1. Ru(0001) slab with an ordered (2×2) overlayer of O adatoms in threefold hcp positions (¼ monolayer), F atom (bonded to C, and to Ru of the surface) of intact adsorbed CH2F2, coverage 0.99 per nm²: RPBE ΔSCF on r²SCAN+rVV10 geometries (remark: its lab check passed, but had no case like this) F 1s BE (vs. E_F, one-point calibration to experiment) 686.77 eV
2. β-phase Si₃N₄(0001) with F and NH densities of 6.0 and 6.0 per nm², surface F atom (bonded to Si, and to Al of the adsorbate; level with the adsorbate-free surface's top heavy atom) beside intact adsorbed AlMe2(OiPr), coverage 0.67 per nm²: PBEsol ΔSCF on r²SCAN+rVV10 geometries (remark: its lab check passed, but had no case like this; at best metastable, as a reacted form is lower) F 1s binding energy (referenced to the vacuum level of the adsorbate-free surface, calibrated to one measured line) 692.73 eV
3. clean m-HfO₂(001), F atom (in C4F4; bonded to C; F-C 1.30 Å) of reacted hexafluorobutadiene (split into C4F4 (on Hf and O) and 2 × F (on Hf)), coverage 0.95 per nm²: r²SCAN ΔSCF on r²SCAN+rVV10 geometries (remark: its lab check passed, but had no case like this; the surface is metastable, as it has a lower form; other products may be lower) F 1s binding energy (referenced to the vacuum level of the adsorbate-free surface, calibrated to one measured line) 694.01 eV
4. bare (101̄0) face of AlN, F atom (bonded to 2 Al of the surface) of reacted F2 (split into 2 × F (on Al)), coverage 1.08 per nm²: HSE06 ΔSCF on r²SCAN+rVV10 geometries (remark: its lab check passed, but had no case like this; other products may be lower) F 1s binding energy (referenced to the vacuum level of the adsorbate-free surface, calibrated to one measured line) 691.53 eV
5. pristine (001) facet of C54-type TiSi₂, F atom (bonded to Ti of the surface) of reacted CF (split into C (on Si and Ti) and F (on Ti)), coverage 0.64 per nm²: r²SCAN ΔSCF on r²SCAN+rVV10 geometries (remark: its lab check passed, but had no case like this; the thin slab distorts; the surface is metastable, as it has a lower form; other products may be lower) F 1s BE (vs. E_F, one-point calibration to experiment) 683.74 eV
6. trimethylsilylated α-cristobalite SiO₂(101) (2.4 OSiMe3/nm², 2.4 OH/nm²), F atom (bonded to Ta) of intact adsorbed TaF5, coverage 0.61 per nm²: PBEsol ΔSCF on r²SCAN+rVV10 geometries (remark: its lab check passed, but had no case like this; one of several forms of this termination) F 1s binding energy (referenced to the vacuum level of the adsorbate-free surface, calibrated to one measured line) 691.43 eV
7. hydroxylated bixbyite In2O3(111), with 3.4 bridging OH per nm², F atom (in F5Mo; bonded to Mo; accepting an H bond from O; one of 4 alike) of reacted MoF6 (split into F5MoO (with O from the slab, on In) and F (on In)), coverage 0.56 per nm²: r²SCAN ΔSCF on r²SCAN+rVV10 geometries (remark: its lab check passed, but had no case like this; other products may be lower; less sure, as electrons probably drifted into a level that the hole pulls down) F 1s binding energy (referenced to the vacuum level of the adsorbate-free surface, calibrated to one measured line) 689.80 eV
8. HfO₂-on-SiO₂ bilayer on Si(001), structural model 2, added F atom (bonded to 1 Si at 1.59 Å; 0.7 Å into the amorphous SiO2 from the Si/SiO2 interface at the channel's lower face) at a Si dangling bond (backed by two Si and one O) with added F (charge 0; at the Si/SiO2 interface at the channel's lower face) in a stack: r²SCAN ΔSCF on HSE06 geometries (remark: atoms' shifts narrowly missed their lab check; one small model of the interface) F 1s peak position in binding energy (zero at the Si VBM, one-point experimental calibration) 685.55 eV